DFT results

[r²SCAN+rVV10] hexagonal TlMo3Se3 (P63/m): colour CIELAB (L*) = 73, colour CIELAB (a*) = -4, colour CIELAB (b*) = 0.00, colour CIELAB (C*) = 4
[r²SCAN+rVV10] tetragonal CaTeSe2 (P4/mmm): colour CIELAB (L*) = 98, colour CIELAB (a*) = -4, colour CIELAB (b*) = 11, colour CIELAB (C*) = 12